Simulation summary

- InBa2SbTe5 (space group #62): r2SCAN meta-GGA G-modulus 12 GPa, modulus of elasticity 31 GPa
- Mn2Li6O7 (space group #15): r2SCAN+U G-modulus 93 GPa, modulus of elasticity 224 GPa